Computed values

compound	system	functional	remark	ΔE_ads before reaction (negative if bound) [eV]	energy change on going from the separated reactants to the separated products [eV]	E(adsorbed products) − E(separated reactants), before desorption [eV]	ΔE_des of the gaseous product [eV]
Si(100)-2×1 with both atoms of every dimer capped by a single H	reaction Si-H* + SiH3(NiPr2) → Si-SiH3* + HNiPr2 (ligand exchange on a hydrogen-ended surface), 1.18 nm² surface cell	r2SCAN+rVV10	not checked against measurements	-0.43	-0.02	-0.29	0.27